Cu2Sb2S5 (C2/m) by OFR2 (remark: doubtful: it includes the strain energy of another functional's geometry) => enthalpy of formation -0.22 eV atom⁻¹
AlCsTe2 (No. 140), (100) surface plane, d_slab = 9.0 Å by DFT-r2SCAN => surface formation energy 0.19 J/m^2
Ca3Pd4Sn2 (No. 12), (010) surface plane, d_slab = 4.5 Å by SevenNet-l3i5 (machine-learned potential) => surface formation energy 0.64 J/m^2
thorium nitride iodide (ThNI), sheet by HISS+SOC => calculated widest gap in the density of states around E_F 4.207 eV, calculated HOMO-LUMO gap 4.207 eV
AgAsNa2S4 (No. 82), (100) surface plane, d_slab = 7.0 Å by DFT-HSE06 => electron affinity 3.52 eV
La2ZnIn (P4/mmm), neutral In vacancy, 32-atom cell, from the pure elements by DFT-HSE06 (remark: doubtful: it includes the strain energy of another functional's geometry) => formation energy E_f 1.73 eV
BiPd4Pt4 (No. 139), (100) surface plane, d_slab = 16.9 Å by BEEF-vdW => average DOS within approximately ±0.2 eV of the Fermi level 1.147 states/eV per atom
In5Al3P3As5 (Pm), Sb substituting for As (site 5 of 5), 1 in 10 by evGW0@r2SCAN => calculated widest gap in the density of states around E_F 1.408 eV, calculated HOMO-LUMO gap 1.408 eV